Simulation summary

## Mg2CoIr5B2 in P4/mbm, (001) surface, ending in 5 Ir over Mg2CoB2
r2SCAN results
WF: 4.84 eV

## In2TeO6 in P321, Sn on In's site, site 3f at 0.71 0 0.5
r2SCAN with HSE06 band edges results
(0/+1) CTL above the VBM: 3.06 eV
(0/+1) CTL below the CBM: 0.02 eV